DFT results

MS1 predicts that Na substituting for Li in K2Li2RhO4 in C2/m (12.5% Na) has a total spin moment ms of the cell of 3.999 μB and a max. atomic spin moment ms of 0.694 μB.

r2SCAN+rVV10 predicts that Si at the Al position (Si_Al) in silver aluminum diselenide (AgAlSe2) in No. 84 (1 of 8 replaced) has a total spin moment ms of the cell of 1 μB and a max. atomic spin moment ms of 0.231 μB.